DFT results

| compound | system | functional | remark | energy required to form the defect in charge state -1 [eV] |
|---|---|---|---|---|
| O interstitial in low-density amorphous InGaZnO4 (5.24 g/cm³) | at a site where it rests at charge 0 as a peroxide ion, with O bonded to Ga at 1.86 Å, In at 2.18 Å, and O bonded to Zn at 2.02 Å, In at 2.18 Å, Fermi level at the conduction band minimum, against ½O2 | r²SCAN | a learned potential made the glass; not checked against measurements, and a related check on crystals missed; a single hole may be bound too weakly; one site in one model | 0.14 |